Task: estimate the r2SCAN on HSE06 geometries result for the aluminum-germanium pair (Al$_{Zr}$–Ge$_{Zr}$) in monoclinic zirconium dioxide (charge 0, spin 1/2, about C1 symmetry, nucleus: Zr with 7 O at 2.03 to 2.29 Å, 2.21 Å from the atom with the most spin) (remark: a lower, rearranged state exists; the isotropic part lacks core polarization; in a test radical the isotropic part was over 25% off the all-electron value).
Answer: ⁹¹Zr anisotropic hyperfine coupling constant b (A∥ = a + 2b) -0.90 MHz

Q: What does r2SCAN+rVV10 give for the band of the bend of CH bonded to two C and N (mixed with the rock of CH3 bonded to C; C-C stretch of CH3 bonded to C; the lower in wavenumber of 2 such; 2 modes per cell) at the reacting site after the step SiH3(NiPr2) → SiH3* + NiPr2* on clean Mo(110) (simulation cell of 1.1 nm²) (remark: such values missed their lab check in r2SCAN+rVV10; the product may have lower forms)?
A: The intensity-weighted mean harmonic frequency is 1212 cm-1.

Q: What does r²SCAN give for W on Hf's site in HfO2 [Pca21] (net spin 3 μB at charge -1 and 2 μB at charge -2) (remark: one charge is never the lowest (negative U); from an extrapolated curve; such barriers missed their lab check, and real ones can be far lower)?
A: The electron capture barrier E$_b$ (classical, CCD, initial charge state q = -1) is 0.08 eV, the non-radiative electron-capture barrier by Marcus theory, starting from charge state -1 is 0.09 eV and the Marcus barrier height for hole trapping at the defect with charge -2 is 1.82 eV.

Task: estimate the HSE06 result for a substitutional B at the Si dangling-bond position (2 Si + 1 O back bonds) near HfSiO$_4$/Si(001) (0.6 Å from the bottom HfSiO$_4$/Si(001) interface (interface 2), on the Si side) (remark: one site in one model).
Answer: total spin moment in charge state 0 0.00 Bohr magnetons, shortest bond distance from the B atom, to a neighbouring O, charge state 0 1.347 Å and intrinsic atomic orbital (IAO) partial charge of B in charge state 0 0.02 e

Q: What does DLPNO-CCSD(T)/CBS//B3LYP-D4 plus ωB97M-V/SMD solvation give for the reaction of the OH⁻ anion with Si(OH)F$_2$–OSiH$_3$ (model compound for SiO$_2$) that cleaves the Si–O linkage in water (no additional explicit H2O molecules, 1 mol/L etchant, associative route) (remark: this method missed its lab check; with so few waters the separated reactants lie too high, so the etchant seems too reactive)?
A: The relative Gibbs energy of the pre-reactive complex (25 °C, separated reactants as zero) is -83.6 kJ/mol, the relative Gibbs energy of TS1 (Si-O bond forming and H transfer, 25 °C, separated reactants taken as zero) is -7.7 kJ/mol, the G$_{rel}$ of the intermediate (adduct, 25 °C, separated reactants as reference) is -107.1 kJ/mol, the Gibbs free energy of TS2 (Si–O bond cleavage) relative to the separated reactants at 25 °C is -39.8 kJ/mol and the G$_{rel}$ of the product complex (25 °C, reference: infinitely separated reactants) is -72.1 kJ/mol.

Task: estimate the transition-state theory with Eckart tunneling on PW6B95-D3(BJ)//ωB97X-D3(BJ) result for the gas-phase conversion of Ta(OH)$_2$Cl$_3$ to Ta(OH)$_3$Cl$_2$ via protonolysis by H$_2$O with release of HCl (remark: the same calculation in ωB97M-V missed its lab check on rates).
Answer: log₁₀[k$_∞$(100 °C)/(cm³ molec⁻¹ s⁻¹)] -14.8, log₁₀[k$_∞$(200 °C)/(cm³ molec⁻¹ s⁻¹)] -14.5, log₁₀[k$_∞$(300 °C)/(cm³ molec⁻¹ s⁻¹)] -14.3 and log₁₀[k$_∞$(400 °C)/(cm³ molec⁻¹ s⁻¹)] -14.1

Q: What does HSE06 give for manganese substituting for aluminum (Mn$_{Al}$) in zinc-blende aluminum arsenide (lowest-energy configuration for each charge state) (remark: a charge isn't stable at this strain; not checked against measurements)?
A: The strain-induced change in formation energy of the defect in charge state +1 with the Fermi level at the valence band maximum, most favourable orientation, (001) biaxial strain of +2% is 4 meV and the strain-induced shift in formation energy for the lowest-energy defect orientation, uniaxial stress along [110], -1% strain, q = +1, E$_F$ = E$_{VBM}$ is 37 meV.

Q: What does detailed balance with unit sticking on r2SCAN+rVV10//rev-vdW-DF2 give for SiF$_2$(CH$_3$)$_2$(ads) on Pt(111) (remark: the same calculation in rev-vdW-DF2 missed its lab check on binding energies)?
A: The log₁₀ of the desorption rate coefficient in s⁻¹ at 200 °C is 10.3, the log₁₀ of the desorption rate coefficient in s⁻¹ at 300 °C is 11.1 and the log₁₀ of the desorption rate coefficient in s⁻¹ at 400 °C is 11.7.

Task: estimate the HSE06 result for the beryllium-tellurium pair (Be$_{Ga}$–Te$_{As}$) in ZB gallium arsenide (lowest-energy configuration for each charge state).
Answer: minimum principal component of the elastic dipole tensor for q = 0 (positive = expansive) -0.6 eV, P$_2$ (q = 0), elastic dipole tensor eigenvalue with P$_1$ ≤ P$_2$ ≤ P$_3$ (positive for expansion) -0.6 eV and largest principal value of the elastic dipole tensor in charge state 0 (positive for lattice expansion) -0.3 eV

Task: estimate the r2SCAN ΔSCF on r2SCAN+rVV10 geometries result for a Ga atom (in ClGa; bonded to Cl, and to 2 O of the surface) of the adsorbed product of the step O-GaCl2* + H → O-GaCl* + HCl (earlier: GaCl3 monomer binds at O-H and loses Cl as HCl) on (101)-oriented α-cristobalite SiO$_2$ with a single-silanol surface concentration of 4.9 × 10¹⁴ cm⁻² (adsorbate coverage of 0.61 per nm²) (remark: its lab check passed, but had no case like this; its calibration, in a metal, may not carry over; the product may have lower forms; about the mean of a spin-split line).
Answer: Ga 2p3/2 BE (vs. E$_{vac}$ of the adsorbate-free surface, one-point calibration to experiment) 1124.22 eV

Task: estimate the DD-PBE0 on HSE06 geometries result for Sb on Si's site next to Se on Si's site in diamond cubic Si [Fd-3m] (charge 0, spin 1/2, about C3v symmetry, nucleus: Sb with 3 Si at 2.54 to 2.55 Å, part of the defect, 3.94 Å from the atom with the most spin) (remark: probably depends on the cell's size; rough, as it's sensitive to the k-mesh; the isotropic part lacks core polarization).
Answer: ¹²¹Sb Fermi contact hyperfine constant 176 MHz and b(¹²¹Sb) (hyperfine convention A∥ = a + 2b) 1.12 MHz

Q: What does HISS give for H interstitial near the a-SiO$_2$/β-Ga$_2$O$_3$(010) interface (3.4 Å into the amorphous SiO2 from interface 1, bonded to 1 O at charge +1, bonded to 1 Si at charge -1, Fermi level at the VBM of β-Ga2O3, against H2 molecules) (remark: one site in one model; not checked against measurements)?
A: The ΔE$_f$, charge state 0 is 2.26 eV.